Calculated properties

Ga2B4N3P3 in C222, orthorhombic was studied in DFT-r2SCAN, where its K0 equals 190 GPa.
ZrTi5Sn2 in I4/mmm, tetragonal was studied in DFT-PBEsol, where its K0 equals 119 GPa.
Within DFT-PBEsol, HfTiN2 in Pmmn is found to have a K0 of 279 GPa.
Within DFT-PBEsol, TiTaSi2 in P2/m, monoclinic is found to have a K0 of 168 GPa.
A15 Mo3Ge in Pm-3n, cubic was studied in DFT-PBEsol, where its K0 equals 258 GPa.
Within DFT-HSE06, MgY3C in Pm-3m is found to have a K0 of 71 GPa.
In4Al3P6As in R3m, rhombohedral was studied in PET-OMAD-S (machine-learned potential), where its K0 equals 70 GPa.
Within MACE-MPA-0 (machine-learned potential), Fe2AlSi in P4/mmm, tetragonal is found to have a K0 of 226 GPa.
Nb4TaCN4 in P-6m2, hexagonal was studied in PET-OMat-S (machine-learned potential), where its K0 equals 309 GPa.
Within PET-OMAD-S (machine-learned potential), CuAgCdSiS2Te2 in C2 is found to have a K0 of 56 GPa.
Within DFT-HSE06, Zn2BC2 in I4/mmm is found to have a K0 of 134 GPa.
Within DFT-PBEsol, ReInAl2 in I4/mmm, tetragonal is found to have a K0 of 149 GPa.
Within DFT-PBEsol, L12 Pd3Sn in Pm-3m, cubic is found to have a K0 of 179 GPa.
Within DFT-PBEsol, CaLa3Fe4C4 in I4mm is found to have a K0 of 72 GPa.
MgTiTeO6 in P312 was studied in SevenNet-l3i5 (machine-learned potential), where its K0 equals 104 GPa.
Cd2HgS2Te in Imm2 was studied in DFT (LDA), where its K0 equals 57 GPa.
Within PET-MAD-S 1.6 (machine-learned potential), NaKTa2S4 in P-3m1, trigonal is found to have a K0 of 76 GPa.
AuCuGa2Se4 in I-4, tetragonal was studied in DFT-PBEsol, where its K0 equals 69 GPa.
Within DFT-PBEsol, Mo7Ir in Pm-3, cubic is found to have a K0 of 290 GPa.
Within DFT-PBEsol, Mg8Te7O in P3m1, trigonal is found to have a K0 of 40 GPa.
Within PET-OMAD-S (machine-learned potential), Hf2TiC2 in R-3m, rhombohedral is found to have a K0 of 160 GPa.
Sc2Te2Se in Cc was studied in PET-OMAD-S (machine-learned potential), where its K0 equals 55 GPa.
In4Ga2AsP3Sb2 in P1 was studied in DFT-PBEsol, where its K0 equals 59 GPa.
MgHg3S4 in I-42m, tetragonal was studied in DFT-PBEsol, where its K0 equals 59 GPa.